Simulation summary

At the r2SCAN shifted to the HSE06 gap level, cubic SrReF₆ (Fm3̄m) shows an E_onset (direct absorption, α = 10/μm) of 8.47 eV, an optical absorption coefficient for vertical transitions at a wavelength of 589 nm of 0.00 per μm and a limiting efficiency of a 0.5-micrometre-thick solar cell based on the direct absorption spectrum of 0.0 %. At the r²SCAN level, rhombohedral SrPt₂Ga (R3̄m) shows a D(EF) with spin-orbit interaction of 0.41 per eV per atom. At the r2SCAN+U+rVV10 shifted to the HSE06 gap level, K2NiCl4 (I4/mmm) shows a long-wavelength index of refraction of 1.72, an electronic dielectric constant of 2.96, an index of refraction n for 589 nm light of 1.75, a static electronic birefringence of 0.024, a birefringence (λ = 589 nm) of 0.033 and an Abbe's number of 28. According to HSE, orthorhombic PdTe₂ (Pnma) has a calculated VBM–CBM gap of 0.00 eV. As measured, PdTe2 (C6, P-3m1) has a band gap of 0 eV (a metal, no gap). At the r²SCAN level, tetragonal La₂Ag₃ZnGa₄ (P4̄m2) shows an imaginary part of the interband dielectric function at 0.5 eV of 53, an imaginary part of the interband dielectric function at 0.75 eV of 41, an imaginary part of the interband dielectric function at 1 eV of 27, an imaginary part of the interband dielectric function at 1.25 eV of 22, an imaginary part of the interband dielectric function at 1.5 eV of 20 and an imaginary part of the interband dielectric function at 2 eV of 16. According to r2SCAN+U, maricite-type AgMnVO₄ has a main component Vzz of the EFG tensor at Ag of 8.16 ×10²¹ V/m², an electric field gradient asymmetry η at the silver nucleus of 0.38, a main component Vzz of the EFG tensor at Mn of 5.32 ×10²¹ V/m², an electric field gradient asymmetry η at the manganese nucleus of 0.67, a Mn quadrupolar coupling constant CQ (absolute value) of 42.5 MHz and a Mn NQR frequency ν_NQR (highest line) of 11.9 MHz. According to r²SCAN, tetragonal Sc₂FeCo₅B₂ (P4/mbm) has a magnetic moment per atom of 0.49 μB per atom. According to r²SCAN, monoclinic ZrAu₆Ga (C2/m) has a shortest Au–Ga bond length of 2.69 Å, a shortest Zr–Au bond length of 2.85 Å and a NN Au–Au separation of 2.86 Å. According to r2SCAN+rVV10, C9H12ClN3O4 (P-1) has a distance to the convex hull of 275 meV per atom, an E_coh of 4.64 eV per atom and a calculated density of 1.68 g/cc. According to r²SCAN, rhombohedral Sc₂Co₃Pt (R3̄m) has an ε′(633 nm) of -6.6 and an imaginary part of the relative permittivity at 633 nm of 27. At the r²SCAN level, monoclinic Y₂HfTaN₄ (P2/m) shows an unscreened Drude ħω_p of 5.71 eV, a minimum unscreened ħω_p over polarizations of 5.36 eV, an energy of the lowest plasmon mode of 2.83 eV, a spectral width of the transmission window above the plasmon of 0.00 eV, a localized surface plasmon resonance quality factor −ε1/ε2 at 633 nm of 2.6 and a solar absorptance at zero transmittance of 27 %. At the r²SCAN level, Y2RhPt3Ga4 (P-4m2) shows an imaginary part of the interband dielectric function at 3 eV of 8.6 and an imaginary part of the interband dielectric function at 5 eV of 6.5. According to r²SCAN, trigonal KCdZnF₆ (P312) has a main component Vzz of the EFG tensor at Zn of 0.37 ×10²¹ V/m², an electric field gradient asymmetry η at the zinc nucleus of 0.00, a Zn quadrupolar coupling constant CQ (absolute value) of 1.10 MHz, a Zn NQR frequency ν_NQR (highest line) of 0.331 MHz, a main component Vzz of the EFG tensor at F of 11.5 ×10²¹ V/m² and an electric field gradient asymmetry η at the fluorine nucleus of 0.56. According to r²SCAN, Hf7Zr3 (Immm) has a D(EF) with spin-orbit interaction of 1.06 per eV per atom and a binding energy per atom relative to free atoms (SOC included) of 5.84 eV per atom. According to r²SCAN, hexagonal Sr₃VN₃ (P6₃/m) has a main component Vzz of the EFG tensor at Sr of 9.77 ×10²¹ V/m², an electric field gradient asymmetry η at the strontium nucleus of 0.01, a Sr quadrupolar coupling constant CQ (absolute value) of 72.1 MHz, a Sr NQR frequency ν_NQR (highest line) of 12.0 MHz, a main component Vzz of the EFG tensor at V of 12.9 ×10²¹ V/m² and an electric field gradient asymmetry η at the vanadium nucleus of 0.00. At the r2SCAN+rVV10 level, triclinic C₂₀H₂₅NO₅ (P1) shows an elastic tensor component C45 of -0.8 GPa, an elastic tensor component C46 of -1.2 GPa and an elastic tensor component C56 of 0.2 GPa.